Within r2SCAN, a C substitutional on Si (C_{Si}) in low quartz (silicon(IV) oxide) (charge 0, C2 symmetry, local vibrational mode: the 6th highest of 6, in a phonon gap) (remark: may lie within the host's longitudinal optical band) is found to have a share of the mode's kinetic energy (on an O 1.40 Å from the defect's C, the higher in share of 2 such) of 0.17, a share of the mode's kinetic energy (on an O 1.40 Å from the defect's C, the lower in share of 2 such) of 0.17, a share of the mode's kinetic energy (on the defect's C) of 0.13, a share of the mode's kinetic energy (on a nearby Si, the highest in share of 4 such) of 0.11, a share of the mode's kinetic energy (on a nearby Si, the 2nd highest in share of 4 such) of 0.11 and a share of the mode's kinetic energy (on an O 1.38 Å from the defect's C, the higher in share of 2 such) of 0.08. the second intermediate in the aqueous cleavage of the Si-N bond of Si(OSiH3)(NH2)2-NHSiH3 (a cluster model of silicon oxynitride) by HF with H3O⁺ (3 further explicit waters, etchant at 1 mol/L, its parts already together, associative path; at this point: adduct) was studied in B3LYP-D4/C-PCM, where its Si-N distance (bond to the leaving group) equals 1.706 Å, its Si-F distance (new bond) equals 1.729 Å and its angle between the new bond and the bond to the leaving group equals 91 degrees. A Cr substitutional on Ti (Cr_{Ti}) in anatase titanium(IV) oxide was studied in r2SCAN, where its unpaired electrons (charge +2) equals 0.0, its unpaired electrons (charge +1) equals 1, its unpaired electrons (charge 0) equals 2, its unpaired electrons (charge -1) equals 3, its local moment on the Cr atom (charge +1, in its PAW sphere) equals 1.09 μB and its local moment on the Cr atom (charge 0, in its PAW sphere) equals 1.84 μB. Within RPBE//rev-vdW-DF2, CCHCHCHC* → CCHCCHC* + H* on Ru(0001) (remark: not checked against measurements) is found to have a reaction energy (each species adsorbed separately) of 0.69 eV. Within PBE0-D3(BJ)/SMD//B3LYP-D4, the aqueous cleavage of the Si-As bond of SiH2(OH)-AsH2 (a cluster model of arsenic-doped silicon) by OH⁻ (3 further explicit waters, etchant at 1 mol/L, associative path) (remark: this method missed its lab check; the change with temperature is unreliable) is found to have a log10 of the Eyring rate per bond in s⁻¹ (80 °C, 1 mol/L of etchant) of 4.2. Within ωB97M-V//ωB97X-D3(BJ), the gas-phase insertion SiH(N(CH3)2)3 + SiH2 → CH3N(CH3)Si(N(CH3)2)(SiH3)N(CH3)CH3 is found to have a reaction enthalpy at 298 K of -211.3 kJ/mol, a Gibbs energy of reaction at 100 °C and 1 bar of -156.3 kJ/mol, a Gibbs energy of reaction at 200 °C and 1 bar of -141.3 kJ/mol, a Gibbs energy of reaction at 300 °C and 1 bar of -126.4 kJ/mol and a Gibbs energy of reaction at 400 °C and 1 bar of -111.6 kJ/mol. the gas-phase reaction Zr(NMe2)3(OEt) → ZrH(NMe2)3 + MeCHO was studied in PBE0-D3(BJ), where its magnitude of the transition state's imaginary frequency equals 182 cm-1, its C-H distance in the transition state (breaking bond) equals 2.598 Å, its Zr-O distance in the transition state (breaking bond) equals 2.483 Å and its Zr-H distance in the transition state (forming bond) equals 1.921 Å. gaseous AsH(OH) (name: hydrido(hydroxo)arsenic) was studied in ωB97M-V//ωB97X-D3(BJ), where its As 4p share of the orbital emptied by vertical ionization equals 84 %, its O 2p share of the orbital emptied by vertical ionization equals 14 % and its root-mean-square radius of the orbital emptied by vertical ionization equals 1.6 Å. Within PBEsol, vacancy-assisted diffusion of substitutional Zn on Ti sites in C54-titanium disilicide (path: the lowest for long-range travel along one line) (remark: not checked against measurements) is found to have a migration barrier of 3.85 eV, a migration volume (positive if pressure raises the barrier) of 9.8 Å³, a slope of the migration barrier with tensile biaxial strain in the (001) plane of -134 meV/% and a slope of the migration barrier with tensile strain under uniaxial stress along [100] of -24 meV/%. The reaction Si-N + H2 → Si-H + H-N of one molecule with one Si-N bond in amorphous Si2N2O (at one 1.73 Å bond picked as typical, with the attacked Si bonded to 1 O and 3 N, and the leaving N to 3 Si at angles of 86° and 119° to the bond) was studied in PBE0-D3(BJ) on r2SCAN+rVV10 geometries (remark: the same calculation in r2SCAN+rVV10 missed its lab check on reaction energies; a learned potential made the glass; the attacked bond doesn't fully break), where its reaction energy (from the free gas and the empty glass, negative if favourable) equals 1.55 eV. Within rev-vdW-DF2, the band of the antisymmetric N-H stretch of weakly hydrogen-bonded NH2 bonded to Al (6 modes per cell) on AlN(10-10) with 1 ML NH2 atop surface Al and 1 ML H atop surface N (one per site) (A_cell = 0.9 nm²) (remark: not checked against measurements) is found to have an infrared intensity (per cell, field normal to the surface) of 1.8 km/mol. A surface O atom (bonded to 3 Ir; 3.2 Å below the surface's top heavy atom; one of 6 alike) of clean IrO2(110) was studied in RPBE ΔSCF on r2SCAN+rVV10 geometries (remark: its lab check passed, but had no case like this; the thin slab distorts), where its core-level O 1s binding energy (from the Fermi level, calibrated to one measured line) equals 530.76 eV and its core-level O 1s binding-energy shift (relative to the substrate's own line) equals 0.45 eV. Within rev-vdW-DF2, NiAl(110), Al/Ni-terminated: cyclo[C(CHCH3)CHCHCHCH]* → cyclo[C(CCH3)CHCHCHCH]* + H* (remark: this method missed its lab check) is found to have an activation barrier from the adsorbed reactant of 1.07 eV and an energy of the transition state relative to the gas-phase reactant of -0.27 eV. Within r2SCAN-D4//ωB97X-D3(BJ), gaseous Ru(C4H6)(CO)3 (name: (butadiene)tricarbonylruthenium) (remark: not checked against measurements) is found to have a vertical ionization energy of 8.37 eV, an adiabatic ionization energy of 7.73 eV, an adiabatic electron affinity (the anion is rearranged) of 0.73 eV and an anion vertical detachment energy (the anion is rearranged) of 2.41 eV. Within RPBE on r2SCAN+rVV10 geometries, a single Zn atom on freestanding graphene with a double vacancy (remark: not checked against measurements) is found to have a barrier to pass through the sheet from its deepest site of 2.48 eV. Al-doped 3C-SiC (F-43m) with 3.7% of the Si sites substituted (1.8×10²¹ cm⁻³) (periodic dopants in the neutral charge state, lattice vectors of the r2SCAN-relaxed undoped host, spin-orbit effects omitted) was studied in TASK on r2SCAN geometries (remark: not checked against measurements), where its Fermi level below the valence band edge (undoped host with as many holes in rigid bands) equals 0.187 eV and its density of states at the Fermi level (undoped host with as many holes in rigid bands) equals 1.3e+22 per eV per cm³. Within r2SCAN, wurtzite-type Ga0.75Sc0.25N with yttrium substituted on 12.5% of the cation sites (cell and ions relaxed to zero stress, one Ga30Sc12Y6N48 SQS cell, single ferroelectric domain) (remark: not checked against measurements) is found to have a piezoelectric constant e33 of 2.12 C/m², a piezoelectric constant e31 of -0.60 C/m², a piezoelectric constant e15 of -0.24 C/m² and a piezoelectric constant e31,f of a clamped film of -1.86 C/m². Interstitial Cu (Cu_{i}) in zinc-blende Ge0.5Si0.5 in #216 (at the chemical-potential limit giving the lowest formation energy, Δμ(Cu) = -0.1 eV (elemental reference)) was studied in r2SCAN with HSE06 band edges (remark: a lower state may be missing; not checked against measurements), where its formation energy with Fermi level at valence band top (charge +1) equals 1.32 eV, its formation energy with Fermi level at valence band top (charge 0) equals 2.22 eV and its formation energy with Fermi level in mid gap equals 1.87 eV. Within HSE06-D3(BJ)//r2SCAN+rVV10, the reaction Al* + F* + SiI4(g) → AlI* + SiFI3(g) at a top Al atom (originally bonded to 5 F) on AlF3 in amorphous form (A = 1.39 nm² per surface cell) (remark: not checked against measurements; one site of one small amorphous model) is found to have a reaction energy of the ligand's uptake of -0.05 eV. An O atom (bonded to 2 Si at 1.63 to 1.66 Å with an angle of 141°; 2.9 Å from the defect's centre; 0.7 Å into the Si from the interface) at interstitial H (charge 0; spin moment 1 μB; 0.1 Å into the Si from the interface) in a stack of model structure 2 for the SiO2-on-Si(001) system was studied in HSE06 ΔSCF (remark: atoms' shifts narrowly missed their lab check; one small model of the interface; the mean of any spin-split line), where its core-level O 1s binding-energy shift (relative to the same atom without the defect) equals 0.03 eV. An O atom (bonded to 2 Ga and 1 Zn; 3.00 Å from the defect) at an O vacancy (charge 0; the missing O was bonded to 1 Ga and 3 Zn; nearest metals Zn at 1.5 Å, Ga at 1.7 Å, Zn at 1.8 Å, Zn at 2.5 Å and Ga at 3.3 Å) in amorphous GaZnO_x (Ga/Zn = 1/1) was studied in r2SCAN (remark: such values missed their lab check; a learned potential made the glass), where its quadrupole coupling C_Q of ¹⁷O equals 4.65 MHz and its field-gradient asymmetry η equals 0.74. A defect pair of a C substitutional on Si and interstitial H (C_{Si}–H_{i}) in beta-trisilicon tetranitride in #176 (charge -1, Cs symmetry, local vibrational mode: the highest of 4 found about its light atoms, mainly a stretch of C-H) was studied in RPBE at r2SCAN's lattice (remark: the defect has a further local mode, which wasn't calculated), where its harmonic wavenumber equals 2984 cm-1. Within harmonic transition-state theory on RPBE//rev-vdW-DF2, the reaction SiIOH* → SiOH* + I* on Si-terminated tetragonal WSi2(112) (remark: a lower minimum than the products' lies just after the saddle) is found to have a log10 of the backward rate constant in s⁻¹ (300 °C, per site at unit coverages) of 8.5. the gas-phase ion-pair formation e⁻ + tfac → CH3C(O)CHCO⁺ + CF3⁻ + e⁻ (parent molecule: the neutral radical of the trifluoroacetylacetonato ligand) was studied in B2GP-PLYP-D3(BJ)//ωB97X-D3(BJ) (remark: not checked against measurements), where its thermochemical threshold energy at 0 K equals 8.87 eV. The reaction [C4H9O3P]H* + MoO2Cl2 → [C4H9O3P]MoOCl2(OH)* at a full inhibitor layer of butylphosphonic acid (bound by BuPO3H2 → PC4H10O3* + ½ H2; 5.4 per nm²), less one molecule per cell, on bare W(110) (1.48 nm² cell, gas at 10 Pa) was studied in transition-state theory on r2SCAN+rVV10 (remark: not checked against measurements; from a constrained structure, not a true saddle; its electronic state is in doubt; other bonds change too; the adsorbed precursor is ionized, so this holds only at about one per cell; the reference layer relaxed to a lower form; the top may be a constrained point on the way into the layer; with estimated vibrations), where its log10 of the net rate per site in s⁻¹, ignoring competing reactions (250 °C) equals 4.2, its log10 of the net rate per site in s⁻¹, ignoring competing reactions (400 °C) equals 4.2 and its log10 of the net rate per site in s⁻¹, ignoring competing reactions (550 °C) equals 4.0. ZrNiH in Cmcm (r2SCAN structure, axes a < c < b) was studied in r2SCAN + spin-orbit coupling, where its ballistic conductance per area (across the (111) plane) equals 0.827 ×10¹⁵ S/m². Within RPBE, the Σ49 (853)[-111] symmetric tilt grain boundary in bcc Ta (remark: not checked against measurements) is found to have a work of separation of 3.93 J/m². Within RPBE//rev-vdW-DF2, the reaction Al(CH3)(Cp)* → Al(Cp)* + CH3* on Al-terminated Al3Ti(110) is found to have an activation barrier from the adsorbed reactant of 0.09 eV. Within scalar-relativistic r2SCAN, an isolated In⁰–Os⁰ atom pair (lowest state found, φ defined by V(r) = (Z_1Z_2e²/4πε_0r)φ(r)) (remark: not checked against measurements; lacks spin-orbit coupling, which matters here) is found to have a screening function (1.8 Å apart) of 0.000248, a screening function (2 Å apart) of 5.32e-05, a screening function (2.2 Å apart) of -5.12e-05 and a screening function (2.4 Å apart) of -0.000106. Within r2SCAN+rVV10, substitutional CH2 on the Se site in a freestanding 2H-WSe2 monolayer (remark: such values missed their lab check) is found to have a transition level above valence band (0/-1) of 1.95 eV, a transition level below conduction band (0/-1) of -0.25 eV and a transition level relative to the vacuum level (0/-1) of -3.40 eV. Within r2SCAN ΔSCF on r2SCAN+rVV10 geometries, a Ti atom (in Cl3Ti; bonded to 3 Cl, and to 2 O of the surface) of reacted TiCl4 (split into Cl3Ti (on Hf and O) and Cl (on Hf)) on clean monoclinic HfO2(001) surface (surface coverage 0.95 nm⁻²) (remark: its lab check passed, but had no case like this; the surface is metastable, as it has a lower form; its calibration, in a metal, may not carry over; other products may be lower; less sure, as electrons probably drifted into a level that the hole pulls down; less sure for a transition metal in a compound) is found to have a core-level Ti 2p3/2 binding energy (from the vacuum level of the adsorbate-free surface, calibrated to one measured line) of 463.33 eV. Within PBEsol, the Cu(111)/bcc Ta(110) CSL heterointerface containing Hf (0.78 nm² of interface per solute atom, supercell with 14:10 surface cells, rotation angle 10.2°, in-plane strains in Ta of 3.1% and -2.7%) (remark: the same calculation in r2SCAN missed its lab check; an idealized interface, with no sites tried inside the Ta; the conductor would break within itself first) is found to have a Rice-Wang change in the work of separation per solute atom (negative if embrittling) (solute on the Ta fracture surface) of 1.10 eV.